[GGA-PBEsol] ScIn2GaO6 in R3, no. 146: lattice parameter along the a axis = 5.347 angstrom, unit-cell edge length c = 14.17 angstrom, theoretical density = 6.250 g/cc, mean NN distance = 2.043 angstrom
[GGA-PBEsol] IrRuNiAl3 in P3m1, no. 156: average DOS within approximately ±0.2 eV of the Fermi level = 0.406 states/eV per atom, Drude plasma energy ħω_p averaged over directions = 4.655 eV, Drude ħω_p (ab-plane component) = 4.649 eV, free-carrier plasma energy in the c direction = 4.666 eV, bulk resistivity × MFP, directional mean = 13.27 10⁻¹⁶ Ω m², ρ0λ within the basal plane = 12.97 10⁻¹⁶ Ω m²
[LDA] ordered GeS0.125Se0.875 in Pm, no. 6 (remark: doubtful: it includes the strain energy of another functional's geometry): formation energy from the elements = -0.22 eV per atom
[r²SCAN] L10 MnGa: average DOS within approximately ±0.2 eV of the Fermi level = 0.475 states/eV per atom, mean magnitude of the group velocity on the Fermi surface = 5.519 10⁵ m/s, spin polarization around the Fermi energy = -22.73 %, maximum local spin moment = 3.039 μB
[GGA-PBE] In8TeSeS6 in Cm, no. 8 (remark: doubtful: the result may have an error that comes from the set-up or the analysis): average electron effective mass = 0.41 m_e
[GGA-PBE] Ca5MnAl4Ge5 in P3m1, no. 156: formation energy from the elements = -0.41 eV per atom
[GGA-PBEsol] B20 manganese monosilicide: average DOS within approximately ±0.2 eV of the Fermi level = 0.686 states/eV per atom, spin polarization around the Fermi energy = -36.63 %, maximum local spin moment = 0.946 μB; vs measured: ordered moment 0.4 μB (B20, for Mn, approximate, helical ordered state)
[LDA] ZnIn2S2Se2 in Cmm2: atomic volume = 24.1 Å³/atom